Computed values

We ran r2SCAN on a (100) slab of ullmannite-type PdSbS and found that its surface energy is 0.49 J/m².

When Nd5CuTe4 (#87) is calculated with r2SCAN+rVV10 (remark: 4f moments left out), the net magnetic moment is 0.00 μB per atom.